{"formula": "Ni1 Pt2 Ru5", "sg": "C2/m, no. 12", "xc": "MACE-MPA-0 (machine-learned potential)", "K0 [GPa]": 303}
{"formula": "Mg4 Pb1 Pd6 Sn1", "sg": "C2/m, no. 12", "xc": "PBEsol", "K0 [GPa]": 114}
{"formula": "Ag1 Au3 La6", "sg": "Amm2, no. 38", "xc": "r2SCAN", "K0 [GPa]": 39}
{"formula": "As3 Nb4 P1 Rh4", "sg": "Pm, no. 6", "xc": "r2SCAN", "K0 [GPa]": 219}
{"formula": "Hf1 Nb2 P1", "sg": "Cmcm, no. 63", "xc": "PBEsol", "K0 [GPa]": 185}
{"formula": "Hf3S2Se2Te2", "sg": "C2", "xc": "PET-MAD-S 1.6+D3(BJ) (machine-learned potential)", "K0 [GPa]": 30}
{"formula": "Mg3Y2Sc", "sg": "P4/mmm", "xc": "PBEsol", "K0 [GPa]": 46}
{"formula": "As3 Ca3 Mg6 P1 Sb2", "sg": "P31m, no. 157", "xc": "PET-OMAD-S+D3(BJ) (machine-learned potential)", "K0 [GPa]": 53}